Calculated properties

compound	space group	functional	calculated smallest valence-to-conduction band separation at the same k-point [eV]
CuGdFrS₃	No. 63	DFT-HSE06	0.83